Simulation summary

monoclinic gallium(III) sulfide [Cc] was studied in GGA-PBE (remark: doubtful), where its polycrystalline Poisson's ratio ν (Hill average) equals 0.204.
Within GGA-PBE, D03 Fe3Co [Fm-3m] is found to have a polycrystalline Poisson's ratio ν (Hill average) of 0.286, a longitudinal sound velocity v_l (polycrystalline) of 6.221 km s⁻¹, a shear sound speed (polycrystalline) of 3.404 km s⁻¹ and an elastic Debye temperature θ_D of 500.5 K.
fcc calcium [Fm-3m] was studied in r2SCAN+D3(BJ), where its polycrystalline Poisson's ratio ν (Hill average) equals 0.276, its longitudinal sound velocity v_l (polycrystalline) equals 4.505 km s⁻¹, its shear sound speed (polycrystalline) equals 2.504 km s⁻¹ and its elastic Debye temperature θ_D equals 238.6 K. Experimentally, it has a Poisson's ratio of 0.305 (fcc (A1), 348 K), a longitudinal speed of sound of 4.39 km/s, a transverse speed of sound of 2210 m/s (α (Cu type, fcc)) and a Debye temperature of 230 K (fcc).
zinc-blende AlP [F-43m] was studied in DFT-LDA, where its polycrystalline Poisson's ratio ν (Hill average) equals 0.272, its longitudinal sound velocity v_l (polycrystalline) equals 7.934 km s⁻¹, its shear sound speed (polycrystalline) equals 4.443 km s⁻¹ and its elastic Debye temperature θ_D equals 540.7 K. Experimentally, it has a Debye temperature of 687 K (300 K).